Computed values

HSE06 on r2SCAN geometries gives an O atom (bonded to 1 In and 3 Zn; 3.34 Å from the defect) at interstitial H (charge -1; as H on metal; nearest metals Zn at 1.7 Å, Zn at 1.7 Å, Zn at 2.5 Å, Zn at 2.7 Å and In at 3.0 Å) in amorphous 2:1:3 indium-gallium-zinc oxide (remark: such values missed their lab check; a learned potential made the glass; usually not the lowest form at this charge; includes a lasting rearrangement of the glass) a C_Q(¹⁷O) of -3.10 MHz.

HSE06 ΔSCF on r2SCAN+rVV10 geometries predicts that an F atom (bonded to 2 Ti of the surface) of reacted HF (split into F (on Ti) and H (on O)) on surface-hydroxylated anatase TiO2(001) (4.7 OH_t/nm²) (coverage 0.78 × 10¹⁴ cm⁻²) (remark: its lab check passed, but had no case like this; the real surface's full reconstruction is left out; other products may be lower) has an E_B(F 1s) (adsorbate-free surface E_vac = 0, calibrated to one experimental line) of 689.23 eV.

HSE06 ΔSCF on r2SCAN+rVV10 geometries gives a surface O atom (bonded to 3 In, and to Ti of the adsorbate; 0.5 Å below the adsorbate-free surface's top heavy atom; O-In 2.19 to 2.23 Å, O-adsorbate Ti 2.12 Å) beside reacted TiCl4 (split into Cl3Ti (on In and O) and Cl (on In)) on clean bixbyite In2O3(111) surface (coverage 0.56 × 10¹⁴ cm⁻²) (remark: its lab check passed, but had no case like this; other products may be lower) an E_B(O 1s) (adsorbate-free surface E_vac = 0, calibrated to one experimental line) of 535.38 eV and an O 1s chemical shift referenced to the substrate's own O 1s line of 0.48 eV.

r2SCAN on HSE06 geometries predicts that a Li_Al center in wurtzite AlN (charge 0, spin 1, about Cs symmetry, nucleus: N with 4 Al at 1.89 Å, 2.9 Å from the atom with the most spin, mean of 5 alike) has a ¹⁴N NQCC of 0.22 MHz and a Voronoi atomic spin population ρ of 0.048 electrons.

r2SCAN+rVV10//rev-vdW-DF2 predicts that decomposition of adsorbed SiCl2OCH(CH3)2 to adsorbed CH3CH(CH3)O and adsorbed SiCl2 on Si/Ti-terminated Ti5Si3(0001) (remark: the same calculation in rev-vdW-DF2 missed its lab check; run without spin, with rev-vdW-DF2's change with spin added; the program warned about an electronic state; the barrier may be too low, as DFT didn't follow the whole path) has a barrier height from the adsorbed reactant to the transition state of 1.13 eV.

PBEsol ΔSCF on r2SCAN+rVV10 geometries gives an F atom (in CF; bonded to C) of reacted CF2 (split into CF (on Al and O) and F (on Al)) on bare amorphous Al2O3 (coverage 0.90 per nm²) (remark: not checked against measurements; one small patch, and a learned potential made the glass; other products may be lower) an E_B(F 1s) − E_B(F 1s, F bonded to C in CF2 gas) of -2.25 eV.

DFT-HSE06 gives a Mg_Al center in rhombohedral LaAlO3 (R-3c, #167) (chemical potentials referenced to the elemental phases) (remark: a lower state may be missing; not checked against measurements) a formation energy ΔE_f with the Fermi level at the center of the bandgap of 1.89 eV, a thermodynamically stable charge state at E_F = E_VBM + E_g/2 of -1 e, an E_f(q = +1, E_F = E_VBM) of 3.94 eV, an E_f(q = 0, E_F = E_VBM) of 4.28 eV and an E_f(q = -1, E_F = E_VBM) of 4.63 eV.

r2SCAN on HSE06 geometries predicts that the (Au_Si–Li_i) defect complex in diamond cubic Si (Fd-3m, #227) (charge 0, spin 1, about C3v symmetry, nucleus: Si with 4 Si at 2.33 to 2.35 Å, 6.11 Å from the atom with the most spin, mean of 3 alike) (remark: the ground state is unsure) has a Voronoi atomic spin population ρ of 0.023 electrons.